With DFT (r2SCAN), we obtain for Zr$_4$InB$_2$Se [P-6m2] a bulk resistivity at room temperature of 46.7 μΩ-cm.
Calculations on InGa3Te2Se2 [R3m] (-0.5% biaxial strain in the (0001) plane) with HSE06+D3(BJ) yield a theoretical bandgap energy of 0.93 eV.